Computed values

Ta17Se3S4 in P4/nmm; r²SCAN+rVV10; density: 13.45 g/cm³; energy above competing phases: 28 meV/atom; cohesive energy: 7.31 eV/atom; states at Fermi level: 0.54 per eV per atom
(110)-oriented SrCu9Al4 surface in I4/mcm; r2SCAN meta-GGA; surface energy: 1.45 J/m²
Na2Mg2Hf4AgCdB10 in P3m1; r2SCAN meta-GGA; volume: 13.1 Å³ per atom
(NO2)8(PClF5)(PF6)7 in Amm2; DD-r²SCANH; calculated band gap: 7.33 eV
CrFePt2 in I4/mmm; r2SCAN meta-GGA; shear modulus: 100 GPa; Young's modulus: 257 GPa
Na13Nb4O17 in P-1; r2SCAN meta-GGA; energy above competing phases: 18 meV/atom
ZnBeS2 in Pmc21; HSE06 hybrid DFT; calculated least direct gap: 4.46 eV; density: 3.39 g/cm³; energy above competing phases: 31 meV/atom
Sn2Nb2O7 in Pbcn; HSE06 hybrid DFT; volume: 15.4 Å³ per atom
Na6Ba3Zr26N39 in R3; r2SCAN meta-GGA; formation energy: -1.61 eV per atom
SrAgSn3 in I4mm; r2SCAN meta-GGA; density: 6.51 g/cm³; energy above competing phases: 42 meV/atom; cohesive energy: 3.22 eV/atom; states at Fermi level: 0.26 per eV per atom
Ca3WO6 in R-3; r2SCAN meta-GGA; shear modulus: 53 GPa; Young's modulus: 138 GPa
CuTcO4 in P-43m; r²SCAN+U+rVV10; density: 4.81 g/cm³; energy above competing phases: 21 meV/atom